Within scalar-relativistic PBE0, the isolated neutral C–Ge diatomic system (pair energy minus the sum of the isolated-atom energies, lowest state found) (remark: not checked against measurements) is found to have a pair potential V(r) at r = 0.125 Å of 9193.0 eV, a pair potential V(r) at r = 0.15 Å of 6628.9 eV, a pair potential V(r) at r = 0.2 Å of 3760.1 eV, a pair potential V(r) at r = 0.25 Å of 2345.8 eV, a pair potential V(r) at r = 0.3 Å of 1579.7 eV and a pair potential V(r) at r = 0.35 Å of 1114.3 eV.